Na2BSO4F3 in P-1, No. 2, magnesium on the sodium site (next to 3 F and 3 O), on 1 of 8 sublattice sites by LDA (remark: doubtful: it includes the strain energy of another functional's geometry) -> substitutional energy 2.77 eV
Pb3SeTe2 in Pmmn, No. 59, (100) facet, 6.7-Å-thick slab by r2SCAN -> ionization potential 4.52 eV